According to r2SCAN+rVV10, the removal of one surface atom as AuCl(g) on Cl/Au(111) with 13.7 Cl atoms nm⁻² adsorbed on the originally clean surface (simulation cell with a 0.87 nm² cross-section parallel to the surface) (remark: not checked against measurements; a rebuilt layer, which a real surface needn't reach; an upper bound) has a minimum removal energy over the sites sampled, any ligands coming from the surface of 3.14 eV.
At the RPBE level, silicon interfacial diffusion at the coincidence-lattice interface of Cu(111) against Si3N4(0001) in its β phase (commensurate 9:1 interface supercell, rotated 0°, Si3N4 strained -0.3%/-0.3%) (remark: the same calculation in r2SCAN missed its lab check; an idealized interface; may depend on the cell's width) shows a Si interstitial/interstitialcy migration energy, [-101] direction of 1.35 eV and a Si interstitial/interstitialcy migration energy, [1-21] direction of 1.35 eV.
At the r²SCAN level, a C–Y defect pair (C_Al–Y_Al) in α-alumina (space group R-3c) (charge -1, C1 symmetry, local vibrational mode: the 2nd highest of 2 found about its light atoms) (remark: the structure may be metastable in r2SCAN; may lie within the host's longitudinal optical band) shows a fraction of the mode's kinetic energy localized on the defect's C atom of 0.44, a fractional contribution to the kinetic energy of the mode from one oxygen atom located 1.52 Å from the defect carbon of 0.06, a fractional contribution to the kinetic energy of the mode from one oxygen atom located 1.49 Å from the defect carbon of 0.04, a fractional contribution to the kinetic energy of the mode from one oxygen atom located 1.46 Å from the defect carbon of 0.04 and an angle of the mode eigenvector to the crystallographic c axis at the defect's carbon atom of 72 °.
At the r²SCAN level, interstitial W in amorphous GeS2 (q = +4, average of the lowest-energy sites of the cells) (remark: this method missed its lab check; a learned potential made the glass; the guest binds to a flaw of the glass in some cells) shows a distance from W to its nearest neighbor of 2.12 angstrom.
According to rev-vdW-DF2, NH2NH adsorbed on Rh(111) precovered with 1.9 (EtCp) per nm² (1.57 nm² cell) has a d_min(N–Rh), adsorbate N to surface Rh of 2.08 angstrom, a d(N–H) in the adsorbate of 1.03 angstrom and an adsorbate N–N bond length of 1.45 angstrom.
At the HSE level, As-site vanadium in As2Se3 (arsenic triselenide) (space group C2/m) (at the 4i position with 6 Se nearest neighbours, average bond length 2.68 Å, with elemental reservoirs) (remark: a hybrid suits this metal reservoir poorly; not checked against measurements) shows a defect formation enthalpy with the Fermi energy at midgap of -3.02 eV, a q minimizing the formation energy E_f(q) at E_F = E_g/2 above the VBM of 0.00 e, a formation energy in the 0 charge state with the Fermi level at the valence band maximum of -3.02 eV and a formation energy in the -1 charge state with the Fermi level at the valence band maximum of -2.27 eV.
At the LC-ωPBE-D3(BJ)/SMD//B3LYP-D4 with no outer waters level, the reaction [V(H2O)6]³⁺ + C2H3O2⁻ ⇌ [V(C2H4O2)(OH)(H2O)4]²⁺ + H2O in aqueous solution (ligand, in any protonation state: acetate) (remark: the same calculation in ωB97M-V/SMD missed its lab check; the method's mean absolute error on like measurements is 10.4 log units) shows a log K for binding at 25 °C of 15.0.
According to PBEsol on HSE06 geometries, Si-site Mn in zinc-blende SiGe (an ordered alloy, charge -1, spin 2, about Cs symmetry, nucleus: Mn with 4 Ge at 2.46 to 2.52 Å, part of the defect and with the most spin) (remark: not checked against measurements; may be spin-contaminated) has a manganese-55 quadrupolar coupling constant of 46.8 MHz.
According to TASK, N on O's site near the interface of amorphous Al2O3 on amorphous InGaZn4O7 (2.2 Å into the amorphous InGaZn4O7 from interface 1, at a site bonded to 4 Zn) (remark: one site in one model; the glass itself may hold the carrier; includes a wider rearrangement of the stack; the same calculation in HSE06 missed its lab check) has a +5/+4 trap level above the valence band edge of amorphous InGaZn4O7 of 0.33 eV and a +4/0 trap level above the valence band edge of amorphous InGaZn4O7 of 0.23 eV.
At the HSE06 ΔSCF level, an O atom (bonded to 2 Hf at 1.94 to 1.97 Å with an angle of 118°; 2.9 Å from the defect's centre; 6.2 Å into the amorphous HfO2 from the interface) at an O vacancy (charge 0; 5.5 Å into the amorphous HfO2 from the interface) in a stack of amorphous HfO2/amorphous In3GaZn2O8 heterostructure (remark: atoms' shifts narrowly missed their lab check; one small model of the interface) shows an O 1s BE shift vs. the same atom without the defect of -0.01 eV.
At the rev-vdW-DF2//r2SCAN+rVV10 level, the removal of one surface atom as GeF2(g) on Ge(100)-(2×1), with one OH and one H on each dimer, and every OH on the same side of the row, after replacing 2.3 OH per nm² by F (1.28 nm² cell) (remark: not checked against measurements; an upper bound) shows a minimum removal energy over the sites sampled, any ligands coming from the surface of 2.72 eV.
According to r2SCAN+rVV10//rev-vdW-DF2, Si3H8* → SiH3SiH2* + SiH3* on PF3-precovered (4.3 nm⁻²) Co/Si-terminated CoSi(100) (1.17 nm² of surface per periodic cell) (remark: the same calculation in rev-vdW-DF2 missed its lab check on clean surfaces' barriers; only an estimate, as no saddle converged; the slab's lower magnetic state isn't used) has an activation barrier relative to the adsorbed reactant of 1.43 eV, a reverse barrier referenced to the products adsorbed separately of 2.43 eV, an E_TS − E(gas-phase reactant) of 0.05 eV and a change in apparent activation energy relative to the clean surface, both measured from the gas phase of 3.57 eV.
At the r2SCAN+rVV10 level, zinc blende Al0.67Sc0.33N with Zn on 4.17% of the cation sites and Si on 4.17% of the cation sites (stress-free, one quasi-random Al28Sc16Si2Zn2N48 cell) (remark: not checked against measurements) shows an energy relative to the wurtzite phase of 91.1 meV per formula unit.
According to HSE, Si-site Au in 4H-silicon carbide (4H polytype, charge +1, spin 1, on the hexagonal site of Si, about Cs symmetry, nucleus: Au with 4 C at 2.09 to 2.14 Å, part of the defect, 2.14 Å from the atom with the most spin) (remark: the ground state is unsure) has a Voronoi spin population of the atom of 0.377 electrons, a l = 0 projected spin population in the atom's PAW sphere of -0.015 electrons, a p contribution to the site's PAW-sphere spin magnetisation of 0.177 electrons and a N_d↑ − N_d↓ in the atom's PAW sphere of 0.194 electrons.
According to r2SCAN+rVV10//rev-vdW-DF2, NH2 adsorbed on Mo(110) precovered with 1.7 acac per nm² (1.75 nm² cell, acac: acetylacetonate) (remark: the same calculation in rev-vdW-DF2 missed its lab check on clean surfaces; the search may have missed a lower arrangement of the layer; the clean surface's cell may differ in width) has a change in adsorbate binding energy from the clean surface (positive = weakened, negative = strengthened) of 0.02 eV.
At the RPBE//rev-vdW-DF2 level, O2 adsorbed on Ru(0001) precovered with 9.8 CO per nm² (1.02 nm² cell) (remark: the same calculation in rev-vdW-DF2 missed its lab check on clean surfaces) shows an adsorption energy (negative values indicate binding) of -0.73 eV.
At the r2SCAN with half a core hole level, an O atom (of a hydroxyl; neighbours In at 2.07 Å (which has 6 O), In at 2.17 Å (5 O); H at 0.979 Å; 0.98 Å from the defect) at interstitial H (charge +1; as a hydroxyl; nearest metals In at 2.5 Å, In at 2.5 Å, In at 2.7 Å, Zn at 3.0 Å and In at 3.3 Å) in amorphous In-Ga-Zn oxide (In:Ga:Zn = 2:1:2) (1 eV broadening, energy scale calibrated to ZnO's measured peak) (remark: not checked against measurements; a learned potential made the glass) shows a X-ray absorption cross-section σ at O K-edge peak 1 of 3 of 0.81 Mb, a cross section at the 2nd of 3 maxima in the O K-edge NEXAFS of 1.01 Mb and a peak absorption cross section σ_peak at the oxygen K edge (3rd peak out of 3) of 1.43 Mb.
At the HSE level, a Sr–Ti defect pair (Sr_Hf–Ti_Hf) in HfZrO4 (HZO) (space group Pc) (ordered alloy, lowest-energy configuration for each charge state) (remark: the pair may not be bound; the supercell may bias an open shell's anisotropy; not checked against measurements) shows an ε(-2/-3) − E_VBM at ΔV/V = -1.5% (hydrostatic) of 4.322 eV, an ε(-2/-3) − E_VBM at ΔV/V = +1.5% (hydrostatic) of 4.178 eV, a CTL (-2/-3) referenced to the valence band edge, -2% in-plane biaxial strain on (001) of 4.345 eV, a CTL (-2/-3) referenced to the valence band edge, +2% in-plane biaxial strain on (001) of 4.193 eV, a thermodynamic transition level ε(-2/-3) relative to the valence band maximum, uniaxial stress along [100] giving -1% strain of 4.226 eV and a thermodynamic transition level ε(-2/-3) relative to the valence band maximum, uniaxial stress along [100] giving +1% strain of 4.254 eV.
At the r²SCAN level, an O vacancy holding one H in amorphous In-Ti oxide (In:Ti = 5:1) (two H–In bonds (1.95 Å, 2.39 Å), first O neighbour of H at 2.69 Å, defect in the -1 charge state) (remark: a learned potential made the glass; this method's wavenumbers just missed their lab check) shows a top harmonic frequency among the H vibrations of 1114 cm-1 and a q_Bader(H) of -0.51 e.
According to HSE, a F–Y defect pair (F_O–Y_Hf) in HfSiO4 (hafnium silicate) (space group I41/amd) (lowest-energy configuration for each charge state) (remark: the supercell may bias an open shell's anisotropy; not checked against measurements) has a sensitivity of the defect formation energy to biaxial tensile strain in the (001) plane, charge state +1, electron chemical potential at the VBM of -198 meV/%, a strain derivative of the defect formation energy for uniaxial stress along [100] (tensile strain positive), charge state +1, E_F at the VBM, minimum over defect orientations of -133 meV/% and an upper limit over orientations of the formation energy vs. tensile strain slope, uniaxial stress along [100], charge +1, Fermi energy at the valence band edge of -55 meV/%.
At the rev-vdW-DF2 with HSE06 band edges level, Al-site Cu in AlInP2 (space group P-4m2) (atoms exchanged with reservoirs of the pure elements) (remark: not checked against measurements) shows a defect formation enthalpy with the Fermi energy at midgap of 2.12 eV and a q minimizing the formation energy E_f(q) at E_F = E_g/2 above the VBM of -2 e.
According to ωB97M-V/SMD//B3LYP-D4 with 12 explicit outer waters, [Cr(C3H4N2)(H2O)5]³⁺(aq) + C3H4N2(aq) ⇌ [Cr(C3H4N2)2(H2O)4]³⁺(aq) + H2O (ligand, in any protonation state: imidazole) (remark: this method missed its lab check; the method's mean absolute error on like measurements is 2.5 log units) has a log K for binding at 25 °C of 4.4 and a standard-state reaction Gibbs free energy (25 °C) of -25.2 kJ mol⁻¹.
According to binary-encounter-Bethe (BEB) theory on G0W0 levels//ωB97X-D3(BJ), gaseous TePhCl (name: chloro(phenyl)tellurium) (remark: not checked against measurements) has a total electron impact ionisation cross-section at 70 eV of 22.8 Å², a total electron impact ionisation cross-section at 100 eV of 21.6 Å², a total electron impact ionisation cross-section at 200 eV of 16.5 Å², a total electron impact ionisation cross-section at 500 eV of 9.43 Å² and a total electron impact ionisation cross-section at 1000 eV of 5.65 Å².
At the ωB97M-V/SMD//B3LYP-D4 with no outer waters and a literature proton hydration energy level, [Mn(C3H3O4)(H2O)4]⁺(aq) = [Mn(C3H2O4)(H2O)4](aq) + H⁺(aq) (ligand, in any protonation state: malonate) (remark: this method missed its lab check; the method's mean absolute error on like measurements is 4.1 log units) shows a −log K_a at 25 °C of 0.5 and a standard-state reaction Gibbs free energy (25 °C) of 2.7 kJ mol⁻¹.
According to ωB97X-D3(BJ), the reactant complex of the gas-phase protolysis SnCl2 + (CH3)2NNH2 → Sn(CH3N(CH3)NH)Cl + HCl (singlet) has a H–Cl separation for the bond created by the reaction of 2.57 angstrom and a H-Cl Mayer bond order (bond formed by the reaction) of 0.05.
According to HSE06 on r2SCAN geometries, a hydroxyl's O at interstitial H (charge -1; with two electrons trapped on metals) in amorphous form of In2O3 (remark: such values missed their lab check; a learned potential made the glass; most sites may ionize in a larger cell; some sites aren't minima in HSE06; most sites include a lasting rearrangement of the glass; most sites are probably less stable than at charge +1) has a ¹⁷O C_Q magnitude (mean of 35 sites) of 5.07 MHz, a minimum absolute nuclear quadrupole coupling constant C_Q of oxygen-17 among 35 sites of 2.75 MHz, an unsigned ¹⁷O QCC (C_Q), max. over 35 sites of 6.87 MHz, a ¹⁷O NQCC (C_Q) magnitude scatter (1σ, N = 35 sites) of 1.16 MHz, a ⟨abs(C_Q)⟩ of ¹⁷O over 4 sites bonded to 2 In of 5.93 MHz and a ⟨abs(C_Q)⟩ of ¹⁷O over 30 sites bonded to 3 In of 5.00 MHz.
At the HSE06+D3(BJ) level, a Mo vacancy near the interface of a-HfO2 on single-layer MoS2 (3.1 Å into monolayer MoS2 from interface 2, site bonded to 6 S) (remark: one site in one model; a broken-symmetry spin state; this method missed its lab check) shows an isotropic hyperfine coupling constant A_iso of the 33S nucleus with the most spin density, charge state +3 of 18.6 MHz.
At the PBE0-D3(BJ)//ωB97X-D3(BJ) level, the gas-phase ligand exchange AlF3 + Si(CH3)3(N(CH3)2) → Al(N(CH3)2)F2 + SiF(CH3)3 (remark: not checked against measurements) shows a ΔH_rxn at 298 K of -18.4 kJ mol⁻¹.
According to r²SCAN, an extra Ti atom in amorphous fluorosilicate glass (SiOF) with 7% F (q = +3, average of the lowest-energy sites of the cells) (remark: this method missed its lab check; the glass is a bond-switching model) has a distance from Ti to its nearest neighbor of 2.02 angstrom.
At the r2SCAN ΔSCF on r2SCAN+rVV10 geometries level, an F atom (in F5Mo; bonded to Mo, and to Y of the surface) of reacted MoF6 (split into F5Mo (on O and Y) and F (on Y)) on bare bixbyite Y2O3(111) (coverage 0.52 per nm²) (remark: not checked against measurements; other products may be lower; less sure, as electrons probably drifted into a level that the hole pulls down) shows a F 1s core-electron binding energy shift (ΔCEBE) relative to F bound to Mo in an isolated MoF6 molecule of -2.80 eV and an electronic relaxation part of the fluorine 1s XPS shift, referenced to F attached to Mo in MoF6 vapour of -1.10 eV.
At the r2SCAN on HSE06 geometries level, B on Si's site next to S on O's site in alpha-quartz SiO2 (space group P3221) (charge +2, spin 1/2, about C1 symmetry, nucleus: O with 2 Si at 1.62 Å, 2.83 Å from the atom with the most spin) shows a ¹⁷O NQCC of -4.91 MHz and a Voronoi spin population of the atom of 0.036 electrons.
According to r2SCAN+rVV10, an uncharged 180° wall between polar domains in NbOI2-structured monolayer TiOCl2 (started between two chains, two walls per 4 cells) (remark: not checked against measurements; the wall may be at a saddle, and functionals differ widely) has a domain wall formation energy (< 0 when stripe domains are lower in energy) of -0.43 meV/Å, a width of the domain wall from the steepest gradient between rows of 3.5 angstrom and a max. polar off-centering between DWs divided by the monodomain value of 1.